Simulation summary

FeCoSn4 in I422, No. 97
functional: WC
remark: doubtful: it includes the strain energy of another functional's geometry
mixing energy relative to FeSn2 and CoSn2 in the I4/mcm structure: 32.34 meV atom⁻¹